First-principles data

1. GeSiO<sub>4</sub> [C222<sub>1</sub>, #20]: AM05 calculated width of the largest electronic gap close to E<sub>F</sub> 4.447 eV, calculated energy gap between occupied and unoccupied states 4.447 eV
2. Li<sub>3</sub>Ga<sub>2</sub>(0001) [R-3m, #166], 4.6 Å thick: r²SCAN (remark: doubtful: it includes the strain energy of another functional's geometry) E<sub>surf</sub> 0.70 J/m^2
3. Li<sub>2</sub>TaNbO<sub>6</sub> [R3, #146], W<sub>Nb</sub>, 1/4 substitution: GGA-PBEsol (remark: doubtful) total spin moment m<sub>s</sub> of the cell 0.331 μ_B, maximum site-projected spin moment 0.168 μ_B
4. spinel cadmium aluminum selenide: GGA-PBE lattice constant a 10.96 angstrom; vs measured: a = 10.77 Å (spinel, metastable high-pressure phase)
5. vacancy-ordered double perovskite Cs2SnCl6 [Fm-3m], (110) surface, 3.7 Å film: r²SCAN average nearest-neighbor distance ⟨d<sub>NN</sub>⟩ 2.685 angstrom, film thickness measured between the outermost atomic centers 3.457 angstrom, shortest interatomic distance d<sub>min</sub> 2.456 angstrom
6. YScInN3 [Imm2], (010) surface, 9.5 Å film: HSEsol EA 2.21 eV
7. AgCu<sub>3</sub>O<sub>2</sub>(110) [Cmce, #64], 8.7 Å thick: MACE-MPA-0 (machine-learned potential) E<sub>surf</sub> 0.74 J/m^2
8. rutile titanium(IV) oxide: mBJ calculated width of the largest electronic gap close to E<sub>F</sub> 2.661 eV, calculated energy gap between occupied and unoccupied states 2.661 eV; vs measured: band gap 3.1 eV (rutile, bulk)
9. MgZnBr4 [P2/m], sheet, 2 layers: PBE+D4 (remark: doubtful) m<sub>e</sub>* 0.35 mₑ
10. InGa<sub>2</sub>P<sub>3</sub>(010) [Imm2, #44], 11.8 Å thick: r²SCAN calculated minimum direct band gap 1.893 eV
11. YInN<sub>2</sub>(110) [P4/mmm, #123], 9.5 Å thick: GGA-PBEsol WF 3.72 eV
12. tetragonal zirconium oxide sulfide(100), 19.9 Å thick: PBEsol0 calculated band gap E<sub>g</sub> 2.57 eV
13. GaScAl<sub>2</sub>O<sub>6</sub> [Imm2, #44], N<sub>O</sub> (next to 2 Al and 1 Sc), 1/24 substitution: GGA-PBEsol calculated width of the largest electronic gap close to E<sub>F</sub> 1.195 eV, calculated energy gap between occupied and unoccupied states 1.195 eV
14. InGaTe<sub>2</sub> [P-6m2, #187], P<sub>Te</sub> (next to 3 Ga), 1/16 substitution: MACE-MPA-0+D3(BJ) (machine-learned potential) substitution energy 0.66 eV
15. lithium bisulfide (LiHS) [Ama2, #40], neutral Li<sub>i</sub>, 48-atom supercell, elemental reference states: GGA-PBEsol formation enthalpy 0.73 eV
16. barium iron arsenide (BaFe<sub>2</sub>As<sub>2</sub>), (101) thin film, ≈8 Å thick, As → P substitution at the outermost As sites: GGA-PBE (remark: doubtful: the cells may be in different spin or electronic states, so their differences needn't come from the stated change) magnetization M 0.34 Bohr magnetons per atom
17. boron nitride (BN) [P-6m2, #187]: r2SCAN+rVV10 m<sub>e</sub>* 0.77 mₑ
18. MgSn<sub>5</sub>O<sub>6</sub> [Pmm2, #25], 2D sheet, 1 ML: MACE-MPA-0+D3(BJ) (machine-learned potential) cleaving energy 0.60 J/m^2
19. GaAlAs<sub>2</sub> [Pmc2<sub>1</sub>, #26], neutral Al<sub>Ga</sub>, 32-atom host supercell: PBE+D3(BJ) calculated width of the largest electronic gap close to E<sub>F</sub> 0.884 eV, calculated energy gap between occupied and unoccupied states 0.884 eV
20. Ta [Im-3m], (110) surface, 7.0 Å film: GGA-PBEsol E<sub>surf</sub> 2.60 J/m^2; vs measured: Ta (Im-3m): mean surface energy 2.5 J/m² (at the melting point)
21. HfTiGe2 [Pmma]: rev-vdW-DF2 N(E) within ~0.4 eV of E<sub>F</sub> 0.526 states/eV per atom
22. In<sub>2</sub>GaAs<sub>3</sub> [Cm, #8]: HSE calculated band gap E<sub>g</sub> 0.56 eV
23. Ga<sub>2</sub>In<sub>6</sub>SbAs<sub>7</sub> [Amm2, #38]: PET-OMat-S+D3(BJ) (machine-learned potential) bulk elastic modulus 54 GPa
24. α-stannous selenide: rev-vdW-DF2 m<sub>e</sub>* 0.15 mₑ
25. PtCuS<sub>2</sub> [P4/mmm, #123]: SevenNet-l3i5 (machine-learned potential) cell volume per atom 15.9 Å3/atom
26. Zn<sub>2</sub>GeSiN<sub>4</sub> [Pc, #7], neutral V<sub>Si</sub>, 32-atom supercell, elemental reference states: GGA-PBE (remark: doubtful: it includes the strain energy of another functional's geometry) formation enthalpy 11.07 eV
27. Au<sub>3</sub>CuSn<sub>4</sub>(100) [C2/m, #12], 16.1 Å thick: PBEsol+D3(BJ) calculated band gap E<sub>g</sub> 0.00 eV
28. (10-10) CsInI2 surface [P-3m1, #164], 13.4 Å slab: GGA-PBE IP 5.13 eV
29. antifluorite dipotassium monoxide [Fm-3m, #225]: GGA-PBEsol calculated width of the largest electronic gap close to E<sub>F</sub> 1.869 eV, calculated energy gap between occupied and unoccupied states 1.869 eV
30. CuAlHf<sub>2</sub>O<sub>6</sub> [R3, #146]: GGA-PBE calculated band gap E<sub>g</sub> 1.76 eV
31. Cd<sub>5</sub>S<sub>3</sub>Se<sub>2</sub> [R3m, #160]: GGA-PBE cell volume per atom 27.5 Å3/atom
32. TiVGe<sub>4</sub> [F222, #22]: GGA-PBE lattice constant a 4.973 angstrom, unit-cell edge length b 8.548 angstrom, c-axis lattice parameter 8.743 angstrom, theoretical density 6.957 g/cm^3, average nearest-neighbor distance ⟨d<sub>NN</sub>⟩ 2.612 angstrom, Ti–neighbour distance averaged over the 10 closest atoms 2.760 angstrom